Calculated properties

Li₁₄MnCuO₉ (P3, #143); HSE06 hybrid DFT; net magnetic moment: 0.2 μB/atom
Tl₂BiAsTe₄ (P2/m, #10), neutral thallium vacancy defect (Vac_Tl) (site 2 of 2), supercell size: 32 atoms, reference: pure elements; optPBE-vdW (remark: doubtful: it includes the strain energy of another functional's geometry); formation energy: 1.0 eV
RuRh₂NiAl₄ (P4mm, #99); SG4; calculated band gap: 0.0 eV
Cu2ZnGeS2Se2 (Pmn21), (010) surface, 13.2 Å film; HSE06 hybrid DFT; electron affinity: 3.8 eV
Al₆PAsSb₄ (P1, #1), neutral antisite aluminum on the phosphorus sublattice (Al_P), supercell size: 48 atoms, reference: pure elements; PET-OMat-S (machine-learned potential); formation energy: 3.0 eV
MoSCl₃ (P1̄, #2), phosphorus at the sulfur position (P_S), site fraction 1/8; r2SCAN+D3(BJ); lattice constant a: 6.413 Å; lattice constant b: 8.774 Å; lattice constant c: 9.595 Å; mean distance from the doped site to its nearest neighbour: 2.066 Å; change in volume per atom: 0.559 %
Ag₈In(100) surface (I4/mmm, #139), 4.3 Å thick; HSEsol (remark: doubtful: it includes the strain energy of another functional's geometry); surface energy: 1.1 J/m2
Mg₂Ga₂S₅ (P3̄m1, #164), isolated sheet, number of layers: 1; r2SCAN+D3(BJ); hole mass (harmonic mean over directions): 0.601 m_e
LaAgSeTe (P2₁/c, #14), neutral antisite tellurium on the selenium sublattice (Te_Se), supercell size: 32 atoms, reference: pure elements; HSE06 hybrid DFT; formation energy: 0.8 eV
Ti₆CO₂ (P3̄1m, #162), nitrogen at the oxygen position (N_O), site fraction 1/6; MACE-MPA-0 (machine-learned potential); substitution energy: 1.7 eV
YPd2Si (P63/mmc), (10-10) surface, 3.7 Å film; AM05; calculated band gap: 0.0 eV
Ba₂MgZn₃Al₄ (P4̄m2, #115), neutral zinc vacancy defect (Vac_Zn) (5-fold site), supercell size: 30 atoms, reference: pure elements; PET-MAD-S 1.6 (machine-learned potential); formation energy: 1.3 eV